Sc3Te (Cmcm) by DFT (r2SCAN) → mean Bader charge (Sc) 0.70 e, mean Bader charge (Te) -2.10 e
Li2Mn2(SO4)3 (C2/c) by r²SCAN+U → mean Bader charge (Li) 0.92 e, mean Bader charge (Mn) 1.65 e, mean Bader charge (S) 4.11 e, mean Bader charge (O) -1.46 e
Ca2MgIr4Ga3 (P-4m2, no. 115) by DFT (r2SCAN) → mean Bader charge (Ca) 1.45 e, mean Bader charge (Mg) 1.55 e, mean Bader charge (Ir) -1.42 e, mean Bader charge (Ga) 0.40 e
Ti6CN2 (P4_2/mnm, no. 136) by DFT (r2SCAN) → mean Bader charge (Ti) 1.09 e, mean Bader charge (C) -2.42 e, mean Bader charge (N) -2.05 e
C22H24CuN14O6 (P-1, no. 2) by r²SCAN+rVV10 → mean Bader charge (Cu) 1.17 e, mean Bader charge (C) 0.72 e, mean Bader charge (O) -1.25 e, mean Bader charge (N) -1.03 e, mean Bader charge (H) 0.21 e
ThP2O6F2 (P-3m1, no. 164) by r²SCAN+rVV10 → mean Bader charge (Th) 3.00 e, mean Bader charge (P) 3.92 e, mean Bader charge (O) -1.52 e, mean Bader charge (F) -0.84 e
C3H4N4 (P-1, no. 2) by r²SCAN+rVV10 → mean Bader charge (C) 0.92 e, mean Bader charge (H) 0.30 e, mean Bader charge (N) -0.99 e
YMg4Ir (Pmma, no. 51) by DFT (r2SCAN) → mean Bader charge (Y) 1.36 e, mean Bader charge (Mg) 0.88 e, mean Bader charge (Ir) -4.87 e
Mo2O3F (Cmcm, no. 63) by r²SCAN+U → mean Bader charge (Mo) 2.20 e, mean Bader charge (O) -1.21 e, mean Bader charge (F) -0.77 e
Ce3Si6N11 (P4bm, no. 100) by DFT (r2SCAN) → mean Bader charge (Ce) 1.98 e, mean Bader charge (Si) 3.18 e, mean Bader charge (N) -2.28 e
VNiCuZn (P4mm, no. 99) by DFT (r2SCAN) → mean Bader charge (V) 0.81 e, mean Bader charge (Ni) -0.55 e, mean Bader charge (Cu) -0.42 e, mean Bader charge (Zn) 0.16 e
ZrPdZn2 (F-43m, no. 216) by DFT (r2SCAN) → mean Bader charge (Zr) 1.53 e, mean Bader charge (Pd) -1.21 e, mean Bader charge (Zn) -0.16 e